Simulation summary

With optB88-vdW//PBE0-D3(BJ), we obtain for the gas-phase reaction Al(CH3CH(CH2)CH3)Cl2 → Al(CH3)Cl2 + CH3CHCH2 (remark: not checked against measurements) a reaction enthalpy at 298 K of 72.6 kJ/mol.
With DD-RSH-CAM, we obtain for phosphorus-site antimony in zinc blende aluminum phosphide in F-43m a highest stable charge of 1 e and a lowest stable charge of 0.00 e.
With transition-state theory on optB88-vdW//r²SCAN+rVV10, we obtain for the reaction [C6H6N]* + MoO2Cl2 → Cl* + [C6H6N]MoO2Cl at a full inhibitor layer of aniline (bound by aniline + OH* → C6H6N* + H2O; 4.3 per nm²), less one molecule per cell, on amorphous InGaZnO4 with 6.9 OH per nm² (1.16 nm² cell, gas at 10 Pa) (remark: not checked against measurements; in the adsorbed product the ligand only bridges to the surface; one patch of a glass that a learned potential made; the slab has a lower form; with estimated vibrations) a Arrhenius activation energy of desorption of the gaseous product (400 °C) of 1.36 eV and a log10 of the rate constant of desorption of the gaseous product in s⁻¹ (400 °C) of 7.8.
With LAK on r²SCAN geometries, we obtain for GaN:Si (P6_3mc, N_Si = 9.2×10²⁰ cm⁻³, substitutional on 2.08% of the N sublattice) (periodic array of neutral dopants, at the undoped r2SCAN lattice, no spin-orbit coupling) (remark: not checked against measurements) a band velocity relative to the undoped band's (corrected for the array's band folding, valence band, at the level that one hole per dopant would reach) of 0.91, a spectral weight kept by the unfolded band (valence band, at the level that one hole per dopant would reach) of 73 %, a share of the band on Si (valence band, at the level that one hole per dopant would reach) of 0.6 % and a share of the band on the replaced atom before doping (valence band, at the level that one hole per dopant would reach) of 1.6 %.
With rev-vdW-DF2, we obtain for surface-bound CHC on the (211) facet of rhodium (1.07 nm² cell) a work function (0.9 per nm²) of 5.00 eV, a mean Bader charge per adsorbate (0.9 per nm²) of -0.48 e, a work function (2.8 per nm²) of 4.73 eV, a mean Bader charge per adsorbate (2.8 per nm²) of -0.48 e, a work function (3.7 per nm²) of 4.57 eV and a mean Bader charge per adsorbate (3.7 per nm²) of -0.47 e.
With scalar-relativistic PBE0, we obtain for the isolated neutral Co–Hf diatomic system (lowest electronic state found, relative to the separate atoms) (remark: not checked against measurements; lacks spin-orbit coupling, which matters here) an interaction energy (1.6 Å apart) of 1.721 eV, an interaction energy (1.8 Å apart) of -1.033 eV and an interaction energy (2 Å apart) of -1.362 eV.
With ωB97X-D3(BJ), we obtain for the TaI5···SiCl2 reactant complex on the gas-phase insertion pathway to Ta(SiCl2I)I4 (singlet) a Ta-I distance (bond that the reaction breaks) of 2.85 Å, a Ta-I Mayer bond order (bond that the reaction breaks) of 0.69, a Ta-Si distance (bond that the reaction forms) of 3.67 Å, a Ta-Si Mayer bond order (bond that the reaction forms) of 0.03, a Si-I distance (bond that the reaction forms) of 2.67 Å and a Si-I Mayer bond order (bond that the reaction forms) of 0.71.
Calculations on Pt9Cu3B5 in P-62m (r2SCAN structure) with LAK + Boltzmann transport with a constant relaxation time (remark: the same calculation in r2SCAN missed its lab check on Hall coefficients for a constant mean free path; the mean Hall coefficient's sign depends on the scattering that is assumed; so anisotropic that a polycrystal's value can lie far from the mean) yield an ordinary weak-field Hall coefficient at 295 K (negative if electron-like) (field along a) of -0.328 ×10⁻¹⁰ m³/C, an ordinary weak-field Hall coefficient at 295 K (negative if electron-like) (field along c) of 3.52 ×10⁻¹⁰ m³/C and an ordinary weak-field Hall coefficient at 295 K (negative if electron-like) (averaged over directions) of 0.954 ×10⁻¹⁰ m³/C.
With transition-state theory on r²SCAN+rVV10, we obtain for the reaction RuO4 → RuO4* (in which the surface's Si-N bond parts) at a full inhibitor layer of 1,2,4-triazole (bound by triazole + NH2* → C2H2N3* + NH3; 3.4 per nm²) on a-Si3N4 with an areal density of 4.3 per nm² for NH2 and 4.3 per nm² for NH (1.16 nm² cell, gas at 10 Pa) (remark: not checked against measurements; a structure isn't fully relaxed; from a constrained structure, not a true saddle; its edge-sharing tetrahedra may be unusually reactive; one patch of a glass that a learned potential made; the final products' energy is unknown; the slab has a lower form; with estimated vibrations) a log10 of the net rate per site in s⁻¹, ignoring competing reactions (150 °C) of -31.5, a log10 of the net rate per site in s⁻¹, ignoring competing reactions (250 °C) of -25.4 and a log10 of the net rate per site in s⁻¹, ignoring competing reactions (350 °C) of -21.1.
Calculations on the elementary step *AlH2(Me-amd) → *AlH2 + *Me-amd on Ru(0001) (Me-amd: N,N'-dimethylacetamidinate) with optB88-vdW//rev-vdW-DF2 (remark: the same calculation in rev-vdW-DF2 missed its lab check) yield an activation barrier from the adsorbed reactant of 0.50 eV and an energy of the transition state relative to the gas-phase reactant of -3.00 eV.
Calculations on hafnium-site manganese in monoclinic hafnium oxide (net spin 4 μB at charge -1 and 5 μB at charge -2) with HSE06 (remark: such energies were too low in their lab check) yield a vertical emission energy if radiative (electron capture at charge -1) of 1.26 eV and a vertical photoionization energy (electron release from charge -2) of 4.26 eV.
Calculations on one antimony atom incorporated on the nickel sublattice of NiSi2 at 0.7 Å below the silicon-terminated (111) face (Sb relaxes off the site) with RPBE on rescaled rev-vdW-DF2 geometries (remark: the same calculation in rev-vdW-DF2 missed its lab check on pure metals; reference state: metastable, as a structure with a displaced host atom lies lower) yield a segregation energy (from the like site 3.8 Å deep, negative if this site is favored) of -3.84 eV.
Calculations on the hydrolytic cleavage of the Si-O bond in aqueous Si(CH3)(OH)2-OSiH3 (a cluster representing a low-k OSG dielectric) (3 further explicit waters, in pure water, associative path) with LC-ωPBE-D3(BJ)/SMD//B3LYP-D4 (remark: this method missed its lab check) yield a Gibbs energy of the reactant complex relative to the separated reactants (25 °C) of 11.3 kJ/mol, a Gibbs energy of the intermediate relative to the separated reactants (adduct, 25 °C) of 108.7 kJ/mol and a Gibbs energy of the product complex relative to the separated reactants (25 °C) of 26.5 kJ/mol.
With B2GP-PLYP-D3(BJ)//ωB97X-D3(BJ), we obtain for the gas-phase dissociative electron attachment e⁻ + Rh(Me-amd)(CO)2 → Rh(CO)2⁻ + Me-amd (Me-amd: N,N'-dimethylacetamidinato) (remark: not checked against measurements) a thermochemical threshold energy at 0 K of 1.61 eV.
Calculations on a Ga atom (neighbours O at 1.85, 1.86, 1.89 and 2.07 Å; H at 1.84 Å; nearest metal Zn at 2.94 Å; 1.84 Å from the defect) at an O vacancy holding one H (charge 0; as H on metal; the missing O was bonded to 1 In and 2 Ga; nearest metals In at 1.8 Å, Ga at 1.9 Å, Ga at 2.4 Å, Zn at 2.8 Å and In at 3.0 Å) in amorphous multicomponent oxide with In, Ga and Zn cations in a mole ratio of 2:3:1 with r2SCAN (remark: not checked against measurements; a learned potential made the glass; this method's Ga and In couplings were 30 to 70% too small in two measured radicals; the isotropic part lacks core polarization; this form is never the stable one in HSE06) yield an isotropic ⁶⁹Ga hyperfine coupling of 179 MHz, a principal ⁶⁹Ga hyperfine value (smallest in size) of 159 MHz, a principal ⁶⁹Ga hyperfine value (middle in size) of 165 MHz and a principal ⁶⁹Ga hyperfine value (largest in size) of 212 MHz.
Calculations on the reaction Si-C + CH3OH → Si-OCH3 + H-C of one molecule with one Si-C bond in amorphous Si36N22C28H54 (SiCN:H, [H] = 39 at.%) (at one 1.89 Å bond picked as typical, with the attacked Si bonded to 3 N and 1 C, and the leaving C to 2 H and 2 Si at angles of 107°, 110° and 115° to the bond) with r²SCAN on r²SCAN+rVV10 geometries (remark: the same calculation in r2SCAN+rVV10 missed its lab check on reaction energies; the glass is a bond-switching model) yield a reaction energy (from the free gas and the empty glass, negative if favourable) of 0.65 eV.